Simulation summary

When Ca₂MnCl₆ (space group Pnnm, #58) is calculated with r2SCAN+U+rVV10 shifted to the HSE06 gap, the static refractive index n(0) is 1.71, the high-frequency dielectric constant ε_∞ is 2.92, the n(589 nm) is 1.73, the Δn(λ → ∞) is 0.024, the Δn at 589 nm is 0.026 and the Abbe's number is 44.
When Sc₄Ni₃Ru (space group P4/mmm, #123) is calculated with r2SCAN (remark: metallic, and in good metals electrons carry most of the heat), the B/G ratio is 2.38, the longitudinal sound velocity is 5.67 km s⁻¹, the v_t is 2.94 km s⁻¹, the average speed of sound is 3.29 km s⁻¹, the Debye temperature θ_D is 391 K and the κ_min is 1.0 W/(m·K).
We ran r2SCAN on CaPdCu4 (space group F-43m) and found that its mean interband ε″ (800–2500 nm) is 45.
When GeCl4 (space group P21/c) is calculated with r2SCAN+rVV10, the energy offset between the first and second valence bands is 0.00 eV.
We ran r2SCAN+U on Rb₃ThU₂O₉ (space group P3m1, #156) and found that its total spin moment M_spin with spin–orbit coupling (SOC) is 0.94 μB per formula unit.
When Y₃Bi₂As (space group I4/mmm, #139) is calculated with r2SCAN+rVV10, the Y 4d PDOS at E_F (states/eV/Y atom) is 0.14, the Bi 6s PDOS at E_F (states/eV/Bi atom) is 0.001, the Bi 6p PDOS at E_F (states/eV/Bi atom) is 0.10, the As 4s PDOS at E_F (states/eV/As atom) is 0.00 and the As 4p PDOS at E_F (states/eV/As atom) is 0.047.
When Pd2ZrGe (space group Cmcm) is calculated with r2SCAN, the ρλ along the worst axis is 17.0 ×10⁻¹⁶ Ω m².
When La2CoRhSi4 (space group Amm2) is calculated with r2SCAN, the Rh 4d electron count per atom (filled states) is 8.4, the barycentre of the filled part of the Rh 4d band referenced to the Fermi energy is -3.23 eV, the Si 3p electron count per atom (filled states) is 2.8 and the barycentre of the filled part of the Si 3p band referenced to the Fermi energy is -3.53 eV.